{"formula": "AlGaIn2Sb4 at −2% strain", "xc": "HSE with spin-orbit coupling, exact exchange interpolated by composition", "energy of the lowest X or L valley above the Γ valley [eV]": -0.105}
{"formula": "FrSbO3", "sg": "P-31c", "xc": "HSE06+D3", "calculated minimum direct band gap [eV]": 4.53, "crystallographic density Dx [g/cm³]": 6.36, "decomposition energy ΔEd (compound minus competing phases) [meV per atom]": -7}
{"formula": "knock-on displacement of Tl in AlAs at a strain of −2%", "xc": "VASP (LDA)", "displacement energy Ed [eV]": 12.8, "energy barrier to the displaced atom's return [eV]": 0.274}
{"formula": "KCuSc2S4", "sg": "R3m", "xc": "r²SCAN", "calculated minimum direct band gap [eV]": 1.71}
{"formula": "MgAs2O6", "sg": "C2/c", "xc": "PBEsol", "E_f [eV/atom]": -1.63}
{"formula": "sodium azide (01-12) surface", "sg": "R-3m", "xc": "DD-RSH-CAM, with the vacuum from r2SCAN+rVV10", "ionisation energy of the most stable surface (DD-RSH-CAM) [eV]": 7.43, "E_vac − E_CBM (DD-RSH-CAM) [eV]": -0.67}
{"formula": "NbOI2", "sg": "C2", "xc": "HSE06", "calculated minimum direct band gap [eV]": 1.76}
{"formula": "CsAu4Sn4", "sg": "P3m1", "xc": "PBE", "E_f [eV/atom]": -0.18}
{"formula": "Cs4LiAlO4", "sg": "I-4", "xc": "PBE", "crystallographic density Dx [g/cm³]": 3.59, "cohesive energy (E_coh) [eV/atom]": 3.74}
{"formula": "Na3TaBr2F6 (010) surface", "sg": "P-1", "xc": "r2SCAN+rVV10", "surface formation energy [J/m^2]": 0.25}
{"formula": "Rh5AuBe4 (001) surface", "sg": "P4/mmm", "xc": "RPBE", "RPBE-calculated nitrogen adsorption energy ΔE_N* [eV]": -0.61, "RPBE-calculated oxygen adsorption energy ΔE_O* [eV]": 0.47, "RPBE adsorption energy of N relative to that of O [eV]": -1.09}
{"formula": "Pd deposited on +2%-strained Pd(100) at 350 K and 0.003 ML/s", "xc": "VASP (PBE)", "on-terrace diffusion activation energy Ea [eV]": 0.761, "activation energy for step descent [eV]": 0.899, "log₁₀ of the island number density in cm⁻²": 12.79, "bare area fraction of the seed at θ = 1 ML [%]": 30.2, "atoms entering the seed layer via the exchange mechanism [%]": 0.0}